First-principles data

Compound, Space group, System, Functional, Remark, Result, observed
Cu2SiSe3, Cm, -, rSCAN, -, DOS near EF (about ±0.4 eV) 0.117 states/eV per atom, -
AlIn, Fdd2, -, HSE06, -, computed Eg 0.00 eV, -
rock-salt BaS, Fm3̄m, "+2.4% biaxial strain in (111), no Poisson relaxation", mBEEF, -, elastic strain energy 10.38 meV atom⁻¹; direction-averaged in-plane stress σip (positive for tension) 2.155 GPa, -
MnPd₅Bi intermetallic, P4/mmm, "spin spiral, turn angle 120°", optB86b-vdW, -, computed Eg 0.00 eV, -
CsLaO₂ (cesium lanthanum oxide), R3̄m, -, HSE06, -, computed direct band gap 3.912 eV, -
Ti₂ZnN (titanium zinc nitride), R3̄m, +2.4% uniaxial strain parallel to [11̄00], PBEsol, -, DOS near EF (about ±0.2 eV) 0.671 states/eV per atom; average vF 2.758 10⁵ m/s; elastic strain energy 4.732 meV atom⁻¹; tension-positive uniaxial stress 5.021 GPa, -
Co3 F6 Na1 O2, P2₁/c, -, PBE+U, -, lattice parameter a 5.607 Å; cell length b 4.729 Å; lattice constant c 10.49 Å; β (conventional cell) 98.30 deg, -
ordered Ta₀.₈Nb₀.₂Mo, P4/mmm, +2.25% shear deformation between [100] and [001], PBEsol, -, computed Eg 0.00 eV, -
CdGa3, Cmmm, +2% uniaxial strain along [010], SevenNet-0 (machine-learned potential), doubtful: it relaxed to a cell whose proportions differ from the given one's by over 8%, mean atomic volume 20.4 Å3/atom, -
wurtzite-stannite Cu₂CdGeS₄, -, -1.6% uniaxial strain parallel to [001], r2SCAN, -, direction-averaged hole mass mh (harmonic mean) 0.487 mₑ; elastic strain energy 1.983 meV atom⁻¹; tension-positive uniaxial stress -1.891 GPa, -
YGa3, Pm-3m, -, LAK, -, DOS near EF (about ±0.2 eV) 0.387 states/eV per atom; average vF 7.776 10⁵ m/s, -
B8 BaO, -, "-2.4% biaxial strain in (112̄0), no Poisson relaxation", evGW0@r2SCAN, -, computed direct band gap 3.928 eV; median optical transition energy 9.564 eV, "unstrained BaO (NaCl type, Fm-3m): smallest direct gap = 3.98 eV (single crystal, 2 K, direct gap at X point)"
K₂CdTiO₄ (potassium cadmium titanium oxide), I4̄, -, MACE-MPA-0+D3(BJ) (machine-learned potential), -, mean atomic volume 17.9 Å3/atom, -
HfTa₃V₄ intermetallic, P4/mmm, with the lattice vectors of HfTa₃Mo₄, BLYP, -, DOS near EF (about ±0.2 eV) 1.921 states/eV per atom, -
Fe₅PtPd₃Ni intermetallic, P4mm, -, PBEsol, -, DOS near EF (about ±0.2 eV) 0.701 states/eV per atom; electron spin polarization in an energy window around EF -54.74 %; largest local magnetic moment (spin contribution) 2.869 μB, -
NbMnAs (niobium manganese arsenide), P6̄2m, -, LDA, not the ground state; doubtful: it relaxed to a cell whose proportions differ from the given one's by over 8%, DOS near EF (about ±0.2 eV) 0.881 states/eV per atom; electron spin polarization in an energy window around EF -20.87 %; modulus of rigidity (Hill average) 88.42 GPa; Young's modulus (Voigt–Reuss–Hill average) 236.2 GPa; elastic modulus C11 345.2 GPa; elastic modulus C12 160.1 GPa, -
TaFeGa5, P4/mmm, -2.25% biaxial strain in the (001) plane, PBEsol, -, mean atomic volume 14.7 Å3/atom, -
SnCdSe₂ (tin cadmium selenide), P3m1, with the lattice vectors of PbCdSe₂, r2SCAN, -, average nearest-neighbor distance 2.751 Å; mean Sn-site bond distance (CN = 4) 2.942 Å, -
C1 Ge7 Si6, R3m, 12 GPa, r2SCAN, -, lattice parameter a 3.690 Å; lattice constant c 63.79 Å; density 4.562 g/cm³; average nearest-neighbor distance 2.222 Å; shortest bond length from C to its first coordination sphere 1.867 Å; distance from carbon to the furthest atom in its first coordination sphere 1.867 Å, -
GeSiC, Ima2, -, SOGGA, -, mean atomic volume 13.2 Å3/atom, -
F2 H1 In1, P6₃/mmc, -, Hartree-Fock, -, elastic modulus C33 20.71 GPa; elastic modulus C44 1.90 GPa; Poisson's ratio (Hill) 0.396; longitudinal sound velocity vl (polycrystalline) 2.513 km s⁻¹; polycrystalline transverse sound velocity 1.044 km s⁻¹; ΘD (elastic) 124.9 K, -
GeCl2Br2, C2/c, at 1.5 GPa, HSE06+D3, -, distance from chlorine to the furthest atom in its first coordination sphere 2.117 Å; volume strain εV -17.92 %, -
Ti₂Mo₈AlNi intermetallic, P1̄, -, EAM (force field), without LO-TO splitting, top zone-centre optical mode 310 cm-1, -
Ru₃CuGa₄ intermetallic, R3̄m, -, r2SCAN, -, lattice parameter a 4.240 Å; lattice constant c 20.68 Å; density 9.991 g/cm³; average nearest-neighbor distance 2.552 Å; shortest bond length from Ga to its first coordination sphere 2.528 Å; distance from gallium to the furthest atom in its first coordination sphere 2.986 Å, -